formula  symmetry  theory  result  experiment
HfSSe  P3m1  rVV10  lowest zone-centre optic mode frequency (negative when imaginary) 14.86 cm-1  -
lanthanum orthoniobate  Cmc2_1  r²SCAN+D3(BJ)-ATM  mean electronic dielectric constant ε∞ 5.007; static refractive index n(0) averaged over directions 2.238  LaNbO4 (fergusonite, C2/c): refractive index 2.094 (single crystal, middle principal value)
Au1 Cl1 I2 K4  P2/m  DFT (r2SCAN)  εs 5  -
Al1 Ba1 Pd2  P6_3/mmc  AM05  density of electronic states g(E) within roughly 0.2 eV on either side of the Fermi level 0.481 states/eV per atom  -